Calculated properties

Formula & System & Method & Remark & Result \\
\hline
Rh(EtCp)(chd) adsorbed on Rh(100) & chd: 1,3-cyclohexadiene & rev-vdW-DF2 & - & ΔE_ZPE upon adsorption -0.12 eV; net QTAIM charge on the adsorbate 0.11 e; ΔΦ (after minus before adsorption) at one adsorbate per 1.82 nm² -1.44 eV; maximum harmonic vibrational wavenumber of the adsorbate 3118 cm⁻¹ \\
N2/D0_23-ZrAl3(110) (Al-terminated) & - & rev-vdW-DF2 & - & ΔE_ZPE upon adsorption 0.04 eV; net QTAIM charge on the adsorbate -2.75 e; ΔΦ (after minus before adsorption) at one adsorbate per 1.47 nm² 0.11 eV; maximum harmonic vibrational wavenumber of the adsorbate 754 cm⁻¹ \\
AlI adsorbate on Al/Cu-terminated η2-CuAl(001) slab (axes b < c < a) & - & rev-vdW-DF2 & - & ΔE_ZPE upon adsorption 0.03 eV; ΔΦ (after minus before adsorption) at one adsorbate per 1.23 nm² 0.24 eV; maximum harmonic vibrational wavenumber of the adsorbate 272 cm⁻¹ \\
AlH2(CH3) on the Al-terminated (100) surface of NiAl & - & rev-vdW-DF2 & - & ΔE_ZPE upon adsorption 0.07 eV; net QTAIM charge on the adsorbate -0.95 e; ΔΦ (after minus before adsorption) at one adsorbate per 1.0 nm² 0.05 eV; maximum harmonic vibrational wavenumber of the adsorbate 3018 cm⁻¹ \\
HCHO adsorbate on the Al/Ru-terminated RuAl(110) facet & - & rev-vdW-DF2 & - & ΔE_ZPE upon adsorption 0.03 eV; net QTAIM charge on the adsorbate -0.87 e; ΔΦ (after minus before adsorption) at one adsorbate per 1.01 nm² -0.15 eV; maximum harmonic vibrational wavenumber of the adsorbate 2967 cm⁻¹ \\
CH3C(CH2)NCH2/NiSi(010) (Ni/Si-terminated, axis convention b < a < c) & - & rev-vdW-DF2 & - & ΔE_ZPE upon adsorption 0.07 eV; net QTAIM charge on the adsorbate -1.39 e; ΔΦ (after minus before adsorption) at one adsorbate per 1.16 nm² -1.00 eV; maximum harmonic vibrational wavenumber of the adsorbate 3050 cm⁻¹ \\
CH3I on the (101) face of Al/Cu-terminated θ-CuAl2 & - & rev-vdW-DF2 & - & ΔE_ZPE upon adsorption 0.01 eV; net QTAIM charge on the adsorbate -0.06 e; ΔΦ (after minus before adsorption) at one adsorbate per 1.41 nm² -0.40 eV; maximum harmonic vibrational wavenumber of the adsorbate 3108 cm⁻¹ \\
Al(CH3CH(CH2)CH3)2(EtCp) adsorbed on Al-terminated Ni2Al3(10-11) & - & rev-vdW-DF2 & an adsorbate's ring lies on the surface, and has nearly left its metal & ΔE_ZPE upon adsorption -0.09 eV; net QTAIM charge on the adsorbate -1.91 e; ΔΦ (after minus before adsorption) at one adsorbate per 1.93 nm² -0.26 eV; maximum harmonic vibrational wavenumber of the adsorbate 3064 cm⁻¹ \\
Si2Cl6 on the Sc/Si-terminated ScSi(010) surface (c < a < b setting) & - & rev-vdW-DF2 & some starts fell apart, so it may be short-lived & ΔE_ZPE upon adsorption -0.03 eV; net QTAIM charge on the adsorbate -1.58 e; ΔΦ (after minus before adsorption) at one adsorbate per 1.16 nm² 1.37 eV; maximum harmonic vibrational wavenumber of the adsorbate 533 cm⁻¹ \\
SiI3CH3 on the Si-terminated (110) surface of Mo5Si3 & - & rev-vdW-DF2 & - & ΔE_ZPE upon adsorption 0 eV; net QTAIM charge on the adsorbate 0.01 e; ΔΦ (after minus before adsorption) at one adsorbate per 1.01 nm² -0.71 eV; maximum harmonic vibrational wavenumber of the adsorbate 3015 cm⁻¹ \\
Ti(CH3)Cl3 on the Al-terminated (110) surface of Al3Ti & - & rev-vdW-DF2 & - & ΔE_ZPE upon adsorption 0.05 eV; net QTAIM charge on the adsorbate -1.74 e; ΔΦ (after minus before adsorption) at one adsorbate per 1.4 nm² 0.13 eV; maximum harmonic vibrational wavenumber of the adsorbate 2998 cm⁻¹ \\